{"compound": "HfC", "space_group": "Fm-3m", "system": "dissolved Zn, rich limits set by the pure elements or spontaneous vacancies, ignoring other compounds", "method": "PBEsol on r²SCAN geometries", "remark": "not checked against measurements", "Hf-rich equilibrium activation enthalpy of interstitial diffusion, with its most stable site as the zero of energy [eV]": 5.74, "C-rich equilibrium activation enthalpy of interstitial diffusion, with its most stable site as the zero of energy [eV]": 4.53}
{"compound": "clean anatase TiO₂(101)", "system": "Cl atom (bonded to H, and to Ti of the surface; donating an H bond to O) of intact adsorbed HCl, coverage 0.86 per nm²", "method": "r²SCAN+rVV10", "interatomic distance between bonded Cl and H atoms [angstrom]": 1.32, "adsorbate–surface Cl–Ti bond length [angstrom]": 2.85, "H···O distance of the donated hydrogen bond [angstrom]": 1.81, "height relative to the topmost heavy atom of the surface before adsorption [angstrom]": 1.7}
{"compound": "AlAs(110) slab, otherwise clean", "system": "reaction CH3* → CH2* + H* (decomposition of an adsorbed fragment; the group's H moves to a surface Al atom that is two bonds from its site, and its C atom bonds to a surface As atom that is bonded to its site) at two bonded surface atoms (Al-CH3 and As-H), 1.36 nm² cell", "method": "r²SCAN+rVV10", "change in the slab's outward dipole per supercell on going from the initial surface to the saddle point [e Å]": 0.19, "change in the outward cell dipole on forming the adsorbed products, relative to the surface before the step [e Å]": 0.02}
{"compound": "Si₄₀C₄₄H₆₀ model of a-SiC:H at 42 at% H", "system": "reaction Si-C + CH3OH → Si-OCH3 + H-C of one molecule with one Si-C bond, at one 1.86 Å bond picked as typical, with the attacked Si bonded to 1 H and 3 C, and the leaving C to 4 Si at angles of 95°, 104° and 109° to the bond, at the transition state", "method": "r²SCAN+rVV10", "remark": "the glass is a bond-switching model", "imaginary frequency (rest of the glass fixed) [cm⁻¹]": 986, "leaving-group distance d(Si–C_lg) at the attacked Si [angstrom]": 2.38, "distance of the molecule's oxygen atom from the attacked silicon atom [angstrom]": 1.78, "O(molecule)–H(transferred) distance [angstrom]": 1.11, "distance between the leaving C and the transferred H [angstrom]": 1.52}
{"compound": "α-cristobalite SiO2(101) with 4.9 single silanols per nm²", "system": "band of the Si-O stretch of OH bonded to Si (mixed with the bend of OH bonded to Hf and Si; motion of the slab's own bonds; 2 modes per cell) at the reacting site after the step Hf-O-H* + Zr(NMe2)4 → Hf-O-Zr(NMe2)3* + HNMe2 (earlier: HfCl4 binds at O-H and loses Cl as HCl, then H2O replaces the grafted group's Cl with OH, releasing HCl (three times)), 1.6 nm² cell", "method": "r²SCAN+rVV10", "remark": "not checked against measurements; the product may have lower forms", "absolute IR intensity A per cell (E-field perpendicular to the surface) [km/mol]": 35}
{"compound": "titanium disilicide (TiSi₂)", "space_group": "Fddd, No. 70", "system": "vanadium substituting for silicon", "method": "r²SCAN", "Bader charge on V [e]": 0.52, "V site moment, m(V) [μB]": 0, "defect relaxation volume [Å³]": 3.1, "minimum V-Ti distance [angstrom]": 2.56, "minimum V-Si distance [angstrom]": 2.57}
{"compound": "reaction AlH2(N(CH3)3)* → AlH2* + N(CH3)3* on Al-terminated D023-ZrAl3(110)", "method": "harmonic transition-state theory on r²SCAN+rVV10//rev-vdW-DF2", "remark": "the same calculation in rev-vdW-DF2 missed its lab check on barriers", "log10 of the rate constant of the forward reaction in s⁻¹ at 200 °C": 5.3, "log10 of the rate constant of the forward reaction in s⁻¹ at 300 °C": 6.7, "log10 of the rate constant of the forward reaction in s⁻¹ at 400 °C": 7.7, "log10 of the reverse rate coefficient in s⁻¹ per surface site at 300 °C, for unit coverages of the reacting species": 7.0}
{"compound": "amorphous mixed oxide of indium, gallium and zinc in the atomic proportions 3:2:1", "system": "Zn atom (bonded to 4 O; to 5 O without the defect; 1.94 Å from the defect) at an O vacancy (charge 0; the missing O was bonded to 3 In and 1 Zn; nearest metals In at 1.9 Å, Zn at 1.9 Å, In at 2.1 Å, In at 3.2 Å and Zn at 3.5 Å)", "method": "HSE06 on r²SCAN geometries", "remark": "such values missed their lab check; a learned potential made the glass; it may ionize in a larger cell", "nuclear quadrupole coupling constant C_Q of ⁶⁷Zn [MHz]": 20.9}
{"compound": "a-InGaO (In:Ga = 2:1)", "system": "O atom (bonded to 3 In and 1 Ga at 1.93 to 2.49 Å), defect-free, quenched sample 4", "method": "r²SCAN with semicore states", "remark": "such values missed their lab check; a learned potential made the glass; the sign means little, as η is near 1", "C_Q(¹⁷O) [MHz]": 3.85}
{"compound": "•Ga≡N3 defect near the interface of SiO₂ on polar-face GaN", "system": "0.7 Å into the GaN from interface 1, the Ga face, (0001), of GaN against SiO2, total charge 0, reaction: Ga• + H2 → Ga-H + H", "method": "r²SCAN+rVV10", "remark": "one path at one site in one model; not checked against measurements", "ΔE_rxn (separated reactants → separated products) [eV]": 1.25}
{"compound": "amorphous In-Ga oxide (In:Ga = 1:5)", "system": "Ga atom (neighbours O at 1.87, 1.91, 1.91 and 1.95 Å; H at 1.74 Å; nearest metal Ga at 2.76 Å; 1.74 Å from the defect) at an O vacancy with two H 4.2 and 7.2 Å away (charge +2; as one H on metal and a hydroxyl; the missing O was bonded to 3 Ga; the metals nearest to the vacant site are Ga at 1.9 Å, Ga at 2.2 Å, Ga at 2.3 Å, Ga at 3.0 Å and Ga at 3.0 Å)", "method": "HSE06 on r²SCAN geometries", "remark": "such values missed their lab check; a learned potential made the glass", "⁷¹Ga quadrupolar coupling constant C_Q [MHz]": 19.1, "asymmetry parameter η of the electric field gradient tensor": 0.35}
{"compound": "bilayer of BiTeI (I-Bi-Te from the bottom) on BiTeI (Te-Bi-I from the bottom) in AbC BcA stacking", "system": "sites lettered from the bottom, anions in capitals", "method": "rev-vdW-DF2", "remark": "not checked against measurements", "interlayer shear mode of rigid layers [cm⁻¹]": 10.0, "layer-breathing mode (LBM) frequency for rigid layers [cm⁻¹]": 20.9}
{"compound": "clean InN(000-1)-2×2 with In adatoms", "system": "reaction C3H8(g) → CH(CH3)2* + H* (dissociative adsorption; CH(CH3)2 goes to the In adatom and H to the N rest atom) at an adatom and the nearest rest atom (bare In and bare N), 1.30 nm² cell", "method": "r²SCAN+rVV10", "d_C-In (new bond, final state) [angstrom]": 2.18, "d_H-N (new bond, final state) [angstrom]": 1.02}
{"compound": "reaction HfCpCl* → Hf(Cp)* + Cl* on Si-terminated HfSi(210) (axes b < c < a)", "method": "RPBE//rev-vdW-DF2", "activation barrier relative to the adsorbed reactant [eV]": 1.10}
{"compound": "RhCl(CO)₂* → RhCl(CO)* + CO* on C₂H₅-precovered (4.0 nm⁻²) Al/Rh-terminated RhAl(110)", "system": "1.01 nm² cell", "method": "rev-vdW-DF2", "remark": "this method missed its lab check on clean surfaces' barriers", "activation barrier relative to the adsorbed reactant [eV]": 0.23, "transition-state energy relative to the gas-phase reactant [eV]": -2.81, "coverage-induced shift of the transition-state energy from its clean-surface value, both relative to the gas phase [eV]": 0.34}
{"compound": "wurtzite gallium nitride", "system": "defect pair of tin substituting for gallium and cadmium substituting for gallium, in its lowest form at each charge", "method": "HSE", "remark": "a charge isn't stable at this strain; not checked against measurements", "formation energy at -2% (001) biaxial strain relative to the unstrained crystal, charge state +1, Fermi level at the valence band maximum [meV]": 774}
{"compound": "rutile GeO2", "space_group": "P42/mnm", "system": "Mo on Ge's site, charge +1, spin 1/2, about D2h symmetry, nucleus: Mo with 6 O at 1.92 to 1.94 Å, part of the defect and with the most spin", "method": "DD-PBE0 on HSE06 geometries", "remark": "transition-metal guests' couplings missed their lab check; the orbital term is left out, and may be large", "isotropic ⁹⁵Mo hyperfine coupling a [MHz]": 62.9, "molybdenum-95 axial hyperfine coupling b (A∥ = a + 2b) [MHz]": 34.2}
{"compound": "substrate-free TiO₂ film (tetragonal rutile, P42/mnm) with (110) orientation and 6 layers of cations", "system": "2×1 cell, bare, doped with 2 Sc for Ti and 1 O vacancy per 38 Å² cell, dopants in the middle layers", "method": "one-shot HSE06 on r²SCAN+rVV10 orbitals and geometries", "remark": "not checked against measurements; the k-mesh can miss a band edge", "ionization energy of the surface with the higher vacuum level [eV]": 8.25, "surface ionization potential on the side where the vacuum level lies lower [eV]": 8.14}
{"compound": "the first transition state in the aqueous cleavage of the Si-N bond of Si(NHSiH3)(OH)2-NHSiH3 (a cluster model of silicon nitride) by H2PO4⁻", "system": "3 further explicit waters, etchant at 1 mol/L, associative path; at this point: Si-O forms", "method": "B3LYP-D4/C-PCM", "r(Si–N_leaving) [angstrom]": 1.843, "magnitude of the unstable-mode frequency [cm⁻¹]": 83, "internuclear distance of the nascent Si–O bond [angstrom]": 2.434, "angle between the incoming and leaving groups at the reaction center [°]": 77}
{"compound": "Cr at the Σ5 (210)[001] symmetric tilt grain boundary in fcc Rh", "system": "one solute atom per 0.81 nm²", "method": "r²SCAN", "remark": "not checked against measurements; the host has moments that may be an artifact", "surface segregation energy from a substitutional site in bulk Rh, solute left at its as-cleaved site (negative if bound) [eV]": 0.07}
{"compound": "Bi3SbTe6", "space_group": "R-3m", "system": "interstitial Si, an ordered alloy", "method": "HSE", "nearest-neighbour distance dNN of Si (neighbour: Te), charge +4 [angstrom]": 2.49, "nearest-neighbour distance dNN of Si (neighbour: Te), charge +2 [angstrom]": 2.85}
{"compound": "HfO₂-on-SiO₂ double layer on Si(110)", "system": "Si dangling bond (backed by three Si, a centre of the Pb family) with added H near the interface, 0.6 Å into the Si from interface 4, the lower (110) face of Si against SiO2", "method": "HSE", "remark": "one site in one model; a lower structure may be missing; this method missed its lab check", "binding energy referenced to interstitial hydrogen 6.5 Å inside the silicon (positive when bound, Fermi level at the silicon valence band edge) [eV]": 2.02, "binding energy with respect to the hydrogen interstitial 6.5 Å deep in the silicon (positive when bound) for a Fermi level in the middle of the silicon band gap [eV]": 2.59, "Eb (relative to H_i at 6.5 Å depth in Si, EF = EC of Si, positive if bound) [eV]": 2.23}
{"compound": "a-GaZnO (Ga:Zn = 5:1)", "system": "Ga atom (bonded to 4 O at 1.81 to 1.88 Å) (the 2nd highest in coupling of 3 such), defect-free, quenched sample 5", "method": "LAK on r²SCAN geometries", "remark": "such values missed their lab check; a learned potential made the glass", "⁷¹Ga quadrupolar coupling constant C_Q [MHz]": 16.8}
{"compound": "zincite (zinc oxide)", "system": "defect pair of magnesium substituting for zinc and lithium substituting for zinc, charge 0, spin 1/2, about Cs symmetry, nucleus: Zn with 4 O at 1.93 to 2.02 Å, 2.02 Å from the atom with the most spin", "method": "PBEsol on HSE06 geometries", "remark": "another electronic state than HSE06's", "⁶⁷Zn quadrupolar coupling constant CQ [MHz]": 7.86, "site spin magnetisation (Voronoi-cell integration) [electrons]": 0.015}